Within DFT-PBEsol, a (100) slab of cristobalite-type GeO2 in P41212 (5.0 Å thick layer) is found to have a surface energy γ of 0.50 J/m².
A (010) slab of Al3 Co1 Rh1 Ru1 in Amm2 (8.3 Å thick layer) was studied in DFT (LDA) (remark: doubtful: it includes the strain energy of another functional's geometry), where its surface energy γ equals 2.63 J/m².
A two-dimensional structure of Bi1 Sb3 Te6 in Cm (1 ML) was studied in PBE+D3(BJ), where its cleavage energy Ecl equals 0.66 J/m².
Within DFT-PBE, S substituting for N (next to 3 Al and 3 Sc) in YScAlN3 in P3m1 (1 in 12) is found to have a theoretical width of the largest electronic gap close to EF of 0.391 eV and a theoretical occupied-unoccupied gap of 0.000 eV.
Within DFT-PBEsol, a (11-20) slab of Li1 Sc1 Te2 in R3m (4.6 Å thick layer) is found to have a mean nearest-neighbor separation of 2.752 Å, a separation of the film's two opposite outermost atomic planes of 2.647 Å and a shortest nearest-neighbor distance of 2.703 Å.
A (010) slab of Al2 Ti1 in Cmmm (6.0 Å thick layer) was studied in DFT (LDA), where its electronic density of states near the Fermi level (within about 0.2 eV) equals 0.424 states/eV per atom.
Within DFT (r2SCAN), Se1 Te2 Y2 in Amm2 is found to have a mean atomic volume of 35.8 A^3/atom.
A (100) slab of Au1 Ga1 in Pnma (15.5 Å thick layer) was studied in DFT-PBE, where its surface energy γ equals 0.75 J/m².
Within DFT-PBE, Ge1 Mo1 Si3 W1 in P4mm is found to have an electronic density of states near the Fermi level (within about 0.4 eV) of 0.165 states/eV per atom.
Ga1 In3 N4 in P-43m was studied in mBJ, where its theoretical width of the largest electronic gap close to EF equals 1.045 eV and its theoretical occupied-unoccupied gap equals 1.045 eV.
A (10-10) slab of In1 La1 Pd2 in P63/mmc (8.0 Å thick layer) was studied in DFT-PBEsol, where its surface energy γ equals 1.40 J/m².
A (11-20) slab of Ba1 Hg1 O2 in R-3m (8.4 Å thick layer) was studied in PBE+D3(BJ), where its theoretical minimum direct energy gap equals 2.388 eV.
LiAgF2 in Pmn21 was studied in HSEsol, where its theoretical minimum direct energy gap equals 3.410 eV.
A (100) slab of Ba2 Ca5 in C2/m (13.1 Å thick layer) was studied in DFT (LDA), where its work function φ equals 1.38 eV.
Within PBE+D3(BJ), a two-dimensional structure of Bi1 I2 La1 O2 in P4mm (1 ML) is found to have a cleavage energy Ecl of 0.32 J/m².
Within PBE+D3, the neutral N_i defect in Cu in Fm-3m (27-atom supercell, referenced to the pure elements) (remark: doubtful: it includes the strain energy of another functional's geometry) is found to have a defect formation enthalpy ΔHf of 2.43 eV.